Q: What does DFT-r2SCAN give for AgZnMn4Se8 (space group No. 216)?
A: The largest atom-resolved magnetic moment is 3.86 μ_B, the Js is 0.57 T, the magnitude of the spin polarisation of the Fermi-level density of states is 100 % and the E(lowest non-FM order) − E(FM) is 64 meV per magnetic atom.

Task: estimate the DD-r²SCANH result for holmium orthovanadate (space group No. 88) (remark: 4f levels left out).
Answer: smallest vertical gap relative to the band gap Eg, both from DD-r2SCANH 0.00 eV